DFT results

Task: estimate the transition-state theory on optB88-vdW//r2SCAN+rVV10 (no better than guessing on published processes) result for the initial uptake of methoxo(methyl)bis(methylcyclopentadienyl)hafnium after the inhibitor (dimethylamino)trimethylsilane (100 Pa; a full layer wherever it stays) on Cu(111) (clean) vs. a-HfO2 (6.7 OH nm⁻²) (precursor pressure of 10 Pa) (remark: r2SCAN+rVV10 missed its lab check on sticking probabilities; first steps on ideal surfaces, not a film's selectivity; one patch of a glass that a learned potential made; the limits are for a further step that takes 1 s or no time; this approach missed its lab check on selectivity; uptake on Cu(111) may be too high; uptake on HfO2 is rough).
Answer: minimum log10 ratio of the uptake rate on Cu(111) to that on HfO2 at 150 °C 12.6, minimum log10 ratio of the uptake rate on Cu(111) to that on HfO2 at 250 °C 10.3, upper bound on log10 of the uptake-rate ratio, Cu(111) to HfO2, at 150 °C 20.8 and upper bound on log10 of the uptake-rate ratio, Cu(111) to HfO2, at 250 °C 16.9